Simulation summary

Calculations on Cu5AuAg2In6Sn2 (space group #42) (+1.2% biaxial strain in the (010) plane) with r2SCAN meta-GGA (remark: doubtful) yield a D(E) averaged from about 0.4 eV below to about 0.4 eV above E_F of 0.292 states/eV per atom and an elastic strain energy of 1.526 meV per atom.

Calculations on CoPt2 (space group I41/amd) (spins alternating (110) planes) with r2SCAN meta-GGA yield a D(E) averaged from about 0.4 eV below to about 0.4 eV above E_F of 1.495 states/eV per atom, a largest local magnetic moment (spin contribution) of 2.188 μ_B and a ΔE vs. the FM-initialized calculation of 382.3 meV per Co atom.

Calculations on the Mo-Ru compound MoRu12 (space group #204) (+0.75% biaxial strain in the (001) plane) with GGA-PBEsol yield a D(E) averaged from about 0.4 eV below to about 0.4 eV above E_F of 1.117 states/eV per atom, an elastic strain energy of 2.337 meV per atom and a mean in-plane normal stress in the tension-positive convention of 4.054 GPa.

With OFR2, we obtain for the W-Co-Pt-Ni compound W6CoPtNi4 (space group #38) a D(E) averaged from about 0.4 eV below to about 0.4 eV above E_F of 0.783 states/eV per atom.

Calculations on Ti2Rh2Co2ZnAl (space group #115) (P-4m2 order with 100% unlike pairs) with r2SCAN meta-GGA yield a D(E) averaged from about 0.4 eV below to about 0.4 eV above E_F of 0.587 states/eV per atom.

With HISS+SOC, we obtain for the Nb-Ga-Sn compound Nb2GaSn3 (space group #43) a D(E) averaged from about 0.4 eV below to about 0.4 eV above E_F of 0.367 states/eV per atom.

Calculations on ScV2B6 (scandium vanadium boride) (space group #191) (P6/mmm order with 42% unlike pairs) with optB88-vdW yield a D(E) averaged from about 0.4 eV below to about 0.4 eV above E_F of 0.318 states/eV per atom.

With HSE06 hybrid DFT, we obtain for the Mg-Sc-Cu-Ni compound MgSc5Cu3Ni3 (space group #44) a D(E) averaged from about 0.4 eV below to about 0.4 eV above E_F of 0.512 states/eV per atom.

Calculations on MoSn4S10 (molybdenum tin sulfide) (space group #164) with DFT-LDA yield a D(E) averaged from about 0.4 eV below to about 0.4 eV above E_F of 0.201 states/eV per atom.

Calculations on ordered Ta0.5Nb0.5S2 (space group #164) (-2% biaxial strain in the (0001) plane) with DFT-LDA yield a D(E) averaged from about 0.4 eV below to about 0.4 eV above E_F of 0.657 states/eV per atom.

With GGA-PBEsol, we obtain for the Ru-Ni-Pt-Pd compound RuNi2Pt2Pd (space group #107) a D(E) averaged from about 0.4 eV below to about 0.4 eV above E_F of 1.433 states/eV per atom, a spin polarization ratio near the Fermi energy of -18.23 %, a largest local magnetic moment (spin contribution) of 0.559 μ_B and a configurational energy (I-4m2 ordering taken as zero) of 11.51 meV per atom.

With r2SCAN meta-GGA, we obtain for Mo16AgAu (space group C2/m) a D(E) averaged from about 0.4 eV below to about 0.4 eV above E_F of 0.813 states/eV per atom.

With DFT-LDA, we obtain for the Rh-Pt-In-Sn compound Rh2Pt4In7Sn (space group #6) a D(E) averaged from about 0.4 eV below to about 0.4 eV above E_F of 0.496 states/eV per atom.

Calculations on UVC2 (uranium vanadium carbide) (space group #62) (+2.25% uniaxial strain along [001]) with rMS-RPBEl yield a D(E) averaged from about 0.4 eV below to about 0.4 eV above E_F of 0.950 states/eV per atom.

With GGA-PBEsol, we obtain for V4Pd4AgAu3 (space group C2) (+1% biaxial strain in the (001) plane) (remark: doubtful) a D(E) averaged from about 0.4 eV below to about 0.4 eV above E_F of 0.813 states/eV per atom, a largest local magnetic moment (spin contribution) of 0.923 μ_B, an elastic strain energy of 2.064 meV per atom and a mean in-plane normal stress in the tension-positive convention of 2.295 GPa.

With HSE06 hybrid DFT, we obtain for SrRh2Si2 (space group I4/mmm) a D(E) averaged from about 0.4 eV below to about 0.4 eV above E_F of 0.235 states/eV per atom.

With r2SCAN meta-GGA, we obtain for Ti3P (titanium phosphide) (space group #82) a D(E) averaged from about 0.4 eV below to about 0.4 eV above E_F of 0.791 states/eV per atom.

Calculations on Mo3GaC2 (molybdenum gallium carbide) (space group #194) with DFT-LDA yield a D(E) averaged from about 0.4 eV below to about 0.4 eV above E_F of 0.687 states/eV per atom.

Calculations on TiCo6Ge6 (titanium cobalt germanide) (space group #191) (-0.75% uniaxial strain along [0001]) with HSE06 hybrid DFT yield a D(E) averaged from about 0.4 eV below to about 0.4 eV above E_F of 0.252 states/eV per atom.

With GGA-PBEsol, we obtain for the La-Ti-Ni compound LaTiNi (space group #62) a D(E) averaged from about 0.4 eV below to about 0.4 eV above E_F of 1.119 states/eV per atom, an arithmetic mean of the Voigt and Reuss shear moduli of 14.52 GPa, a Hill Young's modulus E_H of 41.02 GPa, a ν_VRH of 0.413, a v_L (polycrystal) of 3.762 km/s and a polycrystalline shear wave velocity of 1.450 km/s.

Calculations on Ag2GaSbSe4 (space group #67) (on the lattice of Ag2InSbSe4) with GGA-PBEsol yield a D(E) averaged from about 0.4 eV below to about 0.4 eV above E_F of 0.301 states/eV per atom.

Calculations on C14H12N2Te4 (space group P-1) (at 2 GPa) with rVV10 yield a D(E) averaged from about 0.4 eV below to about 0.4 eV above E_F of 0.099 states/eV per atom.

With r2SCAN meta-GGA, we obtain for VSi7C8 (space group #156) a D(E) averaged from about 0.4 eV below to about 0.4 eV above E_F of 0.109 states/eV per atom, a spin polarization ratio near the Fermi energy of 23.97 % and a largest local magnetic moment (spin contribution) of 0.779 μ_B.

With GGA-PBEsol, we obtain for the V-Mn-Mo compound V4MnMo3 (space group #229) a D(E) averaged from about 0.4 eV below to about 0.4 eV above E_F of 0.694 states/eV per atom.

Calculations on the Ca-Ga-Sn compound CaGaSn (space group #194) (at 1 GPa) with r2SCAN meta-GGA (remark: doubtful) yield a D(E) averaged from about 0.4 eV below to about 0.4 eV above E_F of 0.143 states/eV per atom.

With SOGGA11, we obtain for the W-Co-Pt compound WCoPt2 (space group #139) (spins alternating (101) planes) (remark: doubtful: the average over energy may be far from the value at the Fermi level itself, and can even change the other way) a D(E) averaged from about 0.4 eV below to about 0.4 eV above E_F of 1.092 states/eV per atom.

Calculations on YNi4B (yttrium nickel boride) (space group #191) with DFT-LDA yield a D(E) averaged from about 0.4 eV below to about 0.4 eV above E_F of 0.580 states/eV per atom.

With r2SCAN+SOC, we obtain for the Ti-Rh-Sn-Pb compound Ti3Rh6SnPb2 (space group #71) (on the lattice of Ti3Rh6SnGe2) a D(E) averaged from about 0.4 eV below to about 0.4 eV above E_F of 0.477 states/eV per atom.

With r2SCAN+D3(BJ), we obtain for HfTi2Te6 (space group P-31m) (P-31m order with 33% unlike pairs) a D(E) averaged from about 0.4 eV below to about 0.4 eV above E_F of 0.415 states/eV per atom and an energy relative to the P-31m ordering with 67% unlike pairs of -0.486 meV per atom.

Calculations on MgIr2S6 (magnesium iridium sulfide) (space group #65) with DFT-LDA yield a D(E) averaged from about 0.4 eV below to about 0.4 eV above E_F of 0.759 states/eV per atom.

With TM, we obtain for Sn5Si4C3 (space group #6) (on the lattice of Ge5Si4C3) a D(E) averaged from about 0.4 eV below to about 0.4 eV above E_F of 0.147 states/eV per atom.

Calculations on Nb2V2Cr6CoNi (space group #10) with SCAN+rVV10 yield a D(E) averaged from about 0.4 eV below to about 0.4 eV above E_F of 1.245 states/eV per atom.